| Compound | Space group | Case | Method | Remark | Result |
|---|---|---|---|---|---|
| Fe₂ZrSi₂ | I4/mmm | (001) face, terminated by a half-occupied layer of Zr, with Si beneath | DFT (r2SCAN) | - | surface energy σ 2.25 J m-2 |
| CeHf3O8 | P-1 | Hf vacancy, site 2i at 0.23 0.71 0.99 | hybrid DFT (HSE06) | further charges may be stable | (+1/+2) double donor level above the valence band 0.83 eV; (+1/+2) double donor level below the conduction band 3.09 eV; (0/+1) donor level above the valence band 1.30 eV; (0/+1) donor level below the conduction band 2.62 eV; (-1/0) acceptor level above the valence band 1.77 eV; (-1/0) acceptor level below the conduction band 2.15 eV |